Computed values

* amorphous In-Ga-Zn-O (In:Ga:Zn = 1:3:2), O atom (of a hydroxyl; neighbours Zn at 2.03 Å (which has 4 O), In at 2.22 Å (5 O), Ga at 2.27 Å (5 O); H at 0.975 Å; 0.98 Å from the defect) at interstitial H (charge +1; as a hydroxyl; nearest metals Zn at 2.2 Å, Zn at 2.4 Å, In at 2.6 Å, Zn at 2.6 Å and Ga at 2.9 Å), 1 eV broadening, energies calibrated against the measured ZnO peak: LAK with a full core hole on r2SCAN geometries (remark: such values missed their lab check; a learned potential made the glass) O K-edge onset energy (σ = 0.25 Mb) 533.33 eV, O K-edge XAS centroid (528–548 eV) 539.44 eV, O K-edge XAS peak position (1st of 2 peaks) 534.8 eV, energy of the 2nd of 2 peaks in the O K-edge XANES 538.8 eV
* amorphous In-Zn oxide (In:Zn = 1:3), O atom (neighbours Zn at 1.97 Å (which has 4 O), Zn at 2.01 Å (4 O), In at 2.10 Å (5 O), In at 2.34 Å (6 O)), defect-free, quenched sample 5, 1 eV broadening, energy scale calibrated to ZnO's measured peak: r2SCAN with a full core hole (remark: such values missed their lab check; a learned potential made the glass) O K-edge onset energy (σ = 0.25 Mb) 531.76 eV, O K-edge XAS centroid (528–548 eV) 538.50 eV, O K-edge XAS peak position (1st of 2 peaks) 533.7 eV, energy of the 2nd of 2 peaks in the O K-edge XANES 539.6 eV
* gallium zinc oxide (amorphous, 1 Ga per 2 Zn), O atom (neighbours Ga at 1.87 Å (which has 4 O), Zn at 1.94 Å (4 O), Zn at 2.02 Å (4 O), Zn at 2.06 Å (4 O)), pristine, quenched model 6, 1 eV broadening, energies calibrated against the measured ZnO peak: LAK with a full core hole on r2SCAN geometries (remark: such values missed their lab check; a learned potential made the glass) O K-edge onset energy (σ = 0.25 Mb) 532.76 eV, O K-edge XAS centroid (528–548 eV) 538.54 eV, O K-edge XAS peak position (1st of 2 peaks) 535.0 eV, energy of the 2nd of 2 peaks in the O K-edge XANES 538.0 eV
* amorphous InGaZnO4 (cooled at 270 K/ps), O atom (neighbours Ga at 1.81 Å (which has 4 O), Zn at 1.95 Å (5 O), In at 2.14 Å (5 O)), defect-free, quenched sample 6, 1 eV broadening, energy scale calibrated to ZnO's measured peak: r2SCAN with a full core hole (remark: such values missed their lab check; a learned potential made the glass) O K-edge onset energy (σ = 0.25 Mb) 531.80 eV, O K-edge XAS centroid (528–548 eV) 538.65 eV, O K-edge XAS peak position (1st of 2 peaks) 533.7 eV, energy of the 2nd of 2 peaks in the O K-edge XANES 538.6 eV
* amorphous In-Ga-Zn oxide (In:Ga:Zn = 3:1:2), O atom (neighbours Zn at 1.95 Å (which has 4 O), Zn at 2.07 Å (4 O), In at 2.18 Å (5 O), In at 2.22 Å (5 O)), defect-free, quenched sample 6, 1 eV broadening, energy scale calibrated to ZnO's measured peak: r2SCAN with half a core hole (remark: such values missed their lab check; a learned potential made the glass) O K-edge onset energy (σ = 0.25 Mb) 531.36 eV, O K-edge XAS centroid (528–548 eV) 538.51 eV, O K-edge XAS peak position (1st of 4 peaks) 533.2 eV, energy of the 2nd of 4 peaks in the O K-edge XANES 535.6 eV, E_peak (O K-edge absorption, peak 3 of 4) 539.2 eV, O K-edge XANES peak energy (peak 4 of 4) 545.8 eV
* indium zinc oxide (amorphous, 1 In per 1 Zn), O atom (neighbours Zn at 1.97 Å (which has 4 O), Zn at 2.02 Å (4 O), In at 2.15 Å (5 O), In at 2.32 Å (5 O)), pristine, quenched model 5, 1 eV broadening, energies calibrated against the measured ZnO peak: r2SCAN with a full core hole (remark: such values missed their lab check; a learned potential made the glass) O K-edge onset energy (σ = 0.25 Mb) 531.74 eV, O K-edge XAS centroid (528–548 eV) 538.07 eV, O K-edge XAS peak position (1st of 3 peaks) 533.3 eV, energy of the 2nd of 3 peaks in the O K-edge XANES 537.5 eV, E_peak (O K-edge absorption, peak 3 of 3) 542.0 eV
* indium gallium oxide (amorphous, 3 In per 1 Ga), O atom (neighbours Ga at 1.81 Å (which has 4 O), Ga at 1.87 Å (5 O), In at 2.20 Å (6 O)), pristine, quenched model 5, 1 eV broadening, energies calibrated against the measured ZnO peak: r2SCAN with half a core hole (remark: such values missed their lab check; a learned potential made the glass) O K-edge onset energy (σ = 0.25 Mb) 532.17 eV, O K-edge XAS centroid (528–548 eV) 539.26 eV, O K-edge XAS peak position (1st of 3 peaks) 534.5 eV, energy of the 2nd of 3 peaks in the O K-edge XANES 537.4 eV, E_peak (O K-edge absorption, peak 3 of 3) 541.1 eV
* gallium zinc oxide (amorphous, 1 Ga per 5 Zn), O atom (neighbours Zn at 1.94 Å (which has 4 O), Zn at 1.95 Å (4 O), Zn at 2.00 Å (4 O), Zn at 2.16 Å (5 O)), pristine, quenched model 7, 1 eV broadening, energies calibrated against the measured ZnO peak: r2SCAN with half a core hole (remark: such values missed their lab check; a learned potential made the glass) O K-edge onset energy (σ = 0.25 Mb) 531.97 eV, O K-edge XAS centroid (528–548 eV) 538.45 eV, O K-edge XAS peak position (1st of 2 peaks) 537.0 eV, energy of the 2nd of 2 peaks in the O K-edge XANES 541.0 eV
* amorphous In-Ga-Zn-O (In:Ga:Zn = 2:1:3), O atom (neighbours Zn at 1.90 Å (which has 4 O), Zn at 1.92 Å (4 O), Zn at 1.99 Å (4 O), In at 2.19 Å (5 O)), pristine, quenched model 7, 1 eV broadening, energies calibrated against the measured ZnO peak: r2SCAN with half a core hole (remark: such values missed their lab check; a learned potential made the glass) O K-edge onset energy (σ = 0.25 Mb) 532.44 eV, O K-edge XAS centroid (528–548 eV) 539.02 eV, O K-edge NEXAFS peak energy (sole peak) 535.2 eV
* amorphous In-Zn oxide (In:Zn = 2:1), O atom (neighbours Zn at 1.88 Å (which has 4 O), In at 2.09 Å (5 O), In at 2.13 Å (6 O); 3.49 Å from the defect) at an O vacancy (charge +2; the missing O was bonded to 3 In; nearest metals In at 2.1 Å, In at 2.5 Å, In at 2.8 Å, Zn at 3.0 Å and Zn at 3.3 Å), 1 eV broadening, energy scale calibrated to ZnO's measured peak: r2SCAN with half a core hole (remark: such values missed their lab check; a learned potential made the glass; includes a lasting rearrangement of the glass) O K-edge onset energy (σ = 0.25 Mb) 531.05 eV, O K-edge XAS centroid (528–548 eV) 538.41 eV, O K-edge XAS peak position (1st of 4 peaks) 534.7 eV, energy of the 2nd of 4 peaks in the O K-edge XANES 536.4 eV, E_peak (O K-edge absorption, peak 3 of 4) 540.3 eV, O K-edge XANES peak energy (peak 4 of 4) 545.3 eV
* amorphous Ga-Zn oxide (Ga:Zn = 1:1), O atom (neighbours Zn at 1.90 Å (which has 5 O), Zn at 1.94 Å (4 O), Zn at 1.95 Å (4 O)), defect-free, quenched sample 5, 1 eV broadening, energy scale calibrated to ZnO's measured peak: r2SCAN with a full core hole (remark: such values missed their lab check; a learned potential made the glass) O K-edge onset energy (σ = 0.25 Mb) 531.66 eV, O K-edge XAS centroid (528–548 eV) 538.44 eV, O K-edge XAS peak position (1st of 3 peaks) 534.7 eV, energy of the 2nd of 3 peaks in the O K-edge XANES 537.5 eV, E_peak (O K-edge absorption, peak 3 of 3) 540.4 eV
* gallium zinc oxide (amorphous, 2 Ga per 1 Zn), O atom (neighbours Ga at 1.84 Å (which has 4 O), Ga at 1.89 Å (3 O), Zn at 2.05 Å (4 O); 2.44 Å from the defect) at an O vacancy (charge 0; the missing O was bonded to 2 Ga and 1 Zn; nearest metals Ga at 1.4 Å, Ga at 1.7 Å, Zn at 2.1 Å, Ga at 3.5 Å and Ga at 3.8 Å), 1 eV broadening, energies calibrated against the measured ZnO peak: r2SCAN with half a core hole (remark: such values missed their lab check; a learned potential made the glass) O K-edge onset energy (σ = 0.25 Mb) 531.94 eV, O K-edge XAS centroid (528–548 eV) 539.02 eV, O K-edge XAS peak position (1st of 4 peaks) 533.5 eV, energy of the 2nd of 4 peaks in the O K-edge XANES 537.2 eV, E_peak (O K-edge absorption, peak 3 of 4) 539.1 eV, O K-edge XANES peak energy (peak 4 of 4) 543.1 eV